Calculated properties

According to r2SCAN+rVV10, HfS2(P-3m1):Nb_Hf 2.08%, 3.1×10²⁰ cm⁻³ (bulk layered crystal, periodic array of neutral dopants, at the undoped r2SCAN+rVV10 lattice, site symmetry 2/m) (remark: not checked against measurements; another form is close in energy, and other methods may prefer it) has a mean NN distance d_NN of Nb of 2.512 Å, a d_min(Nb–NN) of 2.477 Å, a longest first-neighbour distance around the niobium atom of 2.529 Å, a Nb offset from the regular lattice position of 0.00 Å, a supercell magnetic moment per dopant atom of 1 Bohr magnetons and a mean undoped-host bond length at the substitution site of 2.539 Å.